When Ca2Rh3PdSb4 (#115) is calculated with r2SCAN, the ε″ (interband, 3 eV) is 6.4 and the ε″ (interband, 5 eV) is 7.1.